First-principles data

ωB97M-V//ωB97X-D3(BJ) predicts that the gas-phase dissociative ionization e⁻ + Mo(CO)4(PMe3) → Mo(CO)3(PMe3)⁺ + CO + 2 e⁻ (remark: not checked against measurements; far from the other functionals) has a thermochemical threshold energy at 0 K of 8.35 eV.
B2GP-PLYP-D3(BJ)//ωB97X-D3(BJ) predicts that the gas-phase dissociative electron attachment e⁻ + V(O)Me → VMe⁻ + O (remark: not checked against measurements) has a thermochemical threshold energy at 0 K of 5.98 eV.